Computed values

DFT (PBEsol) predicts that BrFeNiSb in P3m1 (in the FeNiAsBr lattice) has a magnetic moment of 0.5 μ_B/atom.